r²SCAN gives Ba2SrWO6 (C2/m) (under biaxial strain of +2.25% in the (010) plane, other dimensions fixed) a calculated band gap of 3.22 eV.
MACE-MPA-0 (machine-learned potential) gives YTaN2O (P21/c) a shear modulus (Hill average) of 77.20 GPa, a Young's modulus (Hill average) of 202.5 GPa, a Poisson's ratio (Hill average) of 0.312, a longitudinal speed of sound in a polycrystal of 5.896 km/s, a transverse speed of sound in a polycrystal of 3.084 km/s and an elastic Debye temperature of 438.6 K.
optPBE-vdW predicts that Al7N5P2 (R3m) (remark: doubtful: it includes the strain energy of another functional's geometry) has an energy of formation of -1.05 eV per atom.
PET-OMAD-S (machine-learned potential) predicts that ScPt5In2 (I4/mmm) (under biaxial strain of +1.5% in the (001) plane, other dimensions fixed) has an energy relative to the unstrained cell of 8.328 meV/atom and a mean in-plane stress, positive in tension of 5.247 GPa.
GGA-PBEsol predicts that SrTiF6 (R-3m) has an elastic constant C33 of 120.0 GPa, an elastic constant C44 of 18.39 GPa, a Poisson's ratio (Hill average) of 0.386, a longitudinal speed of sound in a polycrystal of 4.558 km/s, a transverse speed of sound in a polycrystal of 1.966 km/s and an elastic Debye temperature of 282.3 K.
PET-OMat-S (machine-learned potential) gives WAl8 (I4/mmm) (under biaxial strain of +2% in the (001) plane, other dimensions fixed) an energy relative to the unstrained cell of 7.723 meV/atom and a mean in-plane stress, positive in tension of 3.660 GPa.
GGA-PBEsol gives Sn3Cd3SSe5 (P3m1) a mean electron mass of 0.21 electron masses.
HSE gives CsRbSn2O3 (R-3m) a lattice constant a of 6.155 Å, a lattice constant c of 16.31 Å, a density of 4.690 g/cm³, a mean distance to the nearest neighbour of 2.368 Å, a shortest distance from O to its first shell of neighbours of 2.050 Å and a longest distance from O to its first shell of neighbours of 2.050 Å.
PET-OMat-S (machine-learned potential) gives Ba2LiAg3Sn4 (P-4m2) a lowest optical phonon at the zone centre (negative if imaginary) of 33.65 cm⁻¹.
r2SCAN+rVV10 gives TiNi3 (Pmmn) a reflectance at 589 nm of 58.16 %, a refractive index at 589 nm of 4.306, an extinction coefficient at 589 nm of 3.607, a refractive index at 193 nm of 0.817 and an extinction coefficient at 193 nm of 1.994.
r2SCAN-L predicts that Cd4Pd2GaAl (P-6m2) (+2.4% equibiaxial strain in (0001)) has a volume of 19.4 Å³ per atom.
mBJ predicts that SrMgO4 (C2) has a hole mass (harmonic mean over directions) of 2.268 m_e.
MACE-MPA-0 (machine-learned potential) gives Sc4PtNi2Al (R-3m) a bulk modulus of 98 GPa.
MGGAC predicts that C17H22O5S (P1) (at a pressure of 3 GPa) has a calculated smallest direct gap of 3.745 eV.
HSE predicts that KNbN2 (Fd-3m) has a volume of 21.3 Å³ per atom.
optB86b-vdW+SOC gives Pu4As3P (Pm-3m) (+0.5% biaxial strain in the (001) plane) a net moment of 2.26 μB per atom.
As measured, MgS (Fm-3m) has a formation enthalpy of -346 kJ/mol (298.15 K). MS1 gives rock salt MgS (Fm-3m) an energy of formation of -1.56 eV per atom.
r²SCAN predicts that CdHg3Se3Te (Amm2) has a density of 7.236 g/cm³, a mean distance to the nearest neighbour of 2.698 Å, a lattice constant a of 4.441 Å, a lattice constant b of 8.883 Å, a lattice constant c of 12.55 Å and a mean distance from the Cd site to its 4 nearest neighbours of 2.699 Å.
SevenNet-l3i5 (machine-learned potential) gives MgIn2HfO6 (R-3) (remark: doubtful: the cells may differ in a second way, such as a distortion that only some of them made, so their differences needn't come from the stated change) an elastic constant C44 of 62.87 GPa.
PET-OMat-S (machine-learned potential) predicts that RbCrTeO6 (P312) has a bulk modulus of 48 GPa.
vdW-DF2 predicts that AuSnCo6In4 (P3m1) has a calculated band gap of 0.00 eV.
r²SCAN gives CsKMgPb (Ama2) a shear modulus (Hill average) of 5.32 GPa, a Young's modulus (Hill average) of 13.88 GPa, an energy relative to the P21/m structure of 10.28 meV/atom, a Poisson's ratio (Hill average) of 0.305 and a longitudinal speed of sound in a polycrystal of 2.254 km/s.
LDA+U gives LiLa2FeO6 (R-3) (-1.5% [0001] uniaxial strain) (remark: not the ground state) a volume of 10.6 Å³ per atom.
DD-RSH-CAM gives Ba3ZrTi2O9 (Amm2) (at 3 GPa) a calculated band gap of 4.52 eV.
r2SCAN+rVV10 gives MoTa2SnSe8 (P2/m) a calculated band gap of 0.00 eV.
MS2 gives CoCu5 (C2/m) (on the lattice of CoNi5) a net moment of 0.28 μB per atom.
HSE predicts that TiAu8 (I4/mmm) has a density of states within about 0.2 eV of the Fermi level of 0.421 states/eV per atom.
GGA-PBEsol gives ScB4N5 (I-4) a lowest optical phonon at the zone centre (negative if imaginary) of 294.2 cm⁻¹, a mean electronic relative permittivity of 6.203, a long-wavelength refractive index (mean over directions) of 2.491 and a birefringence (extraordinary less ordinary index) of 0.049.
GGA-PBEsol gives Li2ReO3 (R-3c) (remark: not the ground state) an energy of formation of -1.68 eV per atom.
vdW-DF-cx gives Cr6InP (Pm-3) (at the lattice parameters of Cr6AlP) a density of states within about 0.2 eV of the Fermi level of 0.718 states/eV per atom.
HSE gives MnFePdNi5 (Amm2) a calculated band gap of 0.00 eV.
r²SCAN predicts that SnSi7 (I-42m) (remark: without LO-TO splitting) has a top optical phonon of 506 cm⁻¹.